DFT results

[rev-vdW-DF2//r2SCAN+rVV10] clean TiN (100) facet, reaction [C4H10O3P]* + Mo(cht)(CO)3 → [C4H10O3P]Mo(cht)(CO)2* + CO (Mo(cht)(CO)3 = tricarbonyl(cycloheptatriene)molybdenum) at a full inhibitor layer of butylphosphonic acid (bound by BuPO3H2 → PC4H10O3* + ½ H2; 5.6 per nm²), less one molecule per cell,, 1.78 nm² supercell (remark: not checked against measurements; a higher saddle may lie on the way; a spectator ligand has slipped on or left its metal): apparent activation energy relative to the separated reactants = 3.36 eV
[optB88-vdW//r2SCAN+rVV10] bare Cu(111), reaction Ru(tmm)(CO)3 → Ru(tmm)(CO)2* + CO* (Ru(tmm)(CO)3 = tricarbonyl(trimethylenemethane)ruthenium) at a full inhibitor layer of 1,3-dimethylimidazol-2-ylidene (bound by IMe → C5H7N2* + ½ H2; 3.4 per nm²), 1.48 nm² cell (remark: not checked against measurements; an unconfirmed saddle): apparent activation energy relative to the separated reactants = 1.07 eV, reaction barrier from the adsorbed state = 1.68 eV, ΔE‡ shift of the TS level by the inhibitor (inhibited − uninhibited, best site on each) = 1.11 eV
[r2SCAN+rVV10] bare Ru(0001), reaction HfCp(NMe2)3 → C11H22HfN3* + H* (by C-H scission; HfCp(NMe2)3 = (cyclopentadienyl)tris(dimethylamido)hafnium) at a full inhibitor layer of pivalic acid (bound by tBuCOOH → C5H9O2* + ½ H2; 3.8 per nm²), 1.57 nm² cell (remark: not checked against measurements): apparent activation energy relative to the separated reactants = 1.43 eV, reaction barrier from the adsorbed state = 2.07 eV, ΔE‡ shift of the TS level by the inhibitor (inhibited − uninhibited, best site on each) = 4.48 eV
[r2SCAN+rVV10] bare W(110), reaction HfI4 → HfI3* + I* at a full inhibitor layer of acetic acid (bound by AcOH → C2H3O2* + ½ H2; 7.4 per nm²), 1.48 nm² cell (remark: not checked against measurements; from a constrained structure, not a true saddle): apparent activation energy relative to the separated reactants = 3.55 eV, reaction barrier from the adsorbed state = 4.06 eV, ΔE‡ shift of the TS level by the inhibitor (inhibited − uninhibited, best site on each) = 8.74 eV
[rev-vdW-DF2//r2SCAN+rVV10] amorphous Si3N4 film surface with NH2 and NH site densities of 4.3 and 4.3 nm⁻², respectively, reaction [C4H7O2]* + Hf(NMe2)4 → NMe2* + [C4H7O2]Hf(NMe2)3 (Hf(NMe2)4 = tetrakis(dimethylamido)hafnium) at a full inhibitor layer of butanoic acid (bound by nPrCOOH + NH2* → C4H7O2* + NH3; 4.3 per nm²), 1.16 nm² supercell (remark: not checked against measurements; from a constrained structure, not a true saddle; its edge-sharing tetrahedra may be unusually reactive; one patch of a glass that a learned potential made; the slab has a lower form): apparent activation energy relative to the separated reactants = 4.31 eV, reaction barrier from the adsorbed state = 5.00 eV
[optB88-vdW//r2SCAN+rVV10] dried amorphous SiO2 surface exposing strained Si sites (free OH density 1.4 nm⁻²), reaction Hf(NMe2)4 → HfC4H12N2* + C2H6N* + C2H6N* (Hf(NMe2)4 = tetrakis(dimethylamido)hafnium) at a full inhibitor layer of butanethiol (bound by BuSH → C4H9S* + H*; 0.7 per nm²), 1.45 nm² supercell (remark: not checked against measurements; an unconfirmed saddle; one patch of a glass that a learned potential made; the slab has a lower form): apparent activation energy relative to the separated reactants = -1.20 eV, reaction barrier from the adsorbed state = 0.98 eV
[rev-vdW-DF2//r2SCAN+rVV10] OH-terminated amorphous HfO2 (6.7 OH nm⁻²), reaction [C4H9S]* + HfI4 → I* + [C4H9S]HfI3 at a full inhibitor layer of butanethiol (bound by BuSH + OH* → C4H9S* + H2O; 3.3 per nm²), 1.19 nm² supercell (remark: not checked against measurements; from a constrained structure, not a true saddle; one patch of a glass that a learned potential made): apparent activation energy relative to the separated reactants = -0.36 eV, reaction barrier from the adsorbed state = 0.59 eV
[r2SCAN on r2SCAN+rVV10 geometries] hydrogenated amorphous silicon carbonitride (SiCN:H) with 39% H (modelled as Si36N22C28H54), reaction Si-CH3 + H2 → Si-H + CH4 of one molecule with one Si-CH3 bond, at one 1.86 Å bond picked for a low transition state, with the attacked Si bonded to 3 N and 1 C, and the leaving C to 3 H and 1 Si at angles of 109°, 112° and 113° to the bond (remark: barely checked against measurements; the glass is a bond-switching model; other bonds change too; probably about 0.2 eV too low, to judge by coupled cluster on molecules): relative TS energy ΔE_TS (w.r.t. the gas-phase reactant and guest-free glass) = 2.67 eV, activation barrier ΔE‡ referenced to the molecule's most stable precursor state at the bond = 2.70 eV
[r2SCAN+rVV10] OH-terminated amorphous Al2O3 (7.2 OH nm⁻²), reaction O-H* + Ru(tmm)(CO)3 → O-Ru(CO)3(tmm·H)* (Ru(tmm)(CO)3 = tricarbonyl(trimethylenemethane)ruthenium) at a full inhibitor layer of (dimethylamino)trimethylsilane (bound by SiMe3(NMe2) + H* → SiC3H9* + C2H7N; 2.7 per nm²), 1.11 nm² supercell (remark: not checked against measurements; one patch of a glass that a learned potential made; the slab has a lower form): apparent activation energy relative to the separated reactants = 2.04 eV, reaction barrier from the adsorbed state = 2.70 eV, ΔE‡ shift of the TS level by the inhibitor (inhibited − uninhibited, best site on each) = 1.57 eV, adsorbed-product state energy with respect to the isolated reactants = 1.14 eV